Computed values

Q: What does r2SCAN give for platinum cobalt germanide (PtCo₃Ge₂) (P-6m2)?
A: The formation energy is 0.0 eV per atom.

Task: estimate the r2SCAN result for NpCl₃ (neptunium trichloride) (P6₃/m).
Answer: calculated band gap 1.3 eV

Q: What does PBEsol give for the Sc-Pd-Ag compound Sc₄PdAg₃ (P4/mmm)?
A: The lowest optical phonon at the zone centre (negative if imaginary) is 60.52 cm⁻¹.

Q: What does r2SCAN give for Nb4GaC2 (R-3m) (-2% uniaxial strain along [11-20])?
A: The volume is 14 Å³ per atom.